According to hybrid DFT (HSE06), orthorhombic La4Au3Li (Pmm2, orthorhombic) has a density of states within about 0.2 eV of the Fermi energy of 0.653 states/eV per atom.